Calculated properties

Compound  Space group  Method  Volume per atom [Å³ per atom]
HgMgSSe₃Zn₂  No. 8  SevenNet-l3i5 (machine-learned potential)  25.3
AgAlCuInTe₄  No. 82  GGA-PBEsol  29.7